Simulation summary

formula, symmetry, theory, heat of formation [eV per atom]
LuFe2Si2, I4/mmm, r2SCAN, -0.56
Pa3P4, I-43d, r2SCAN, -1.36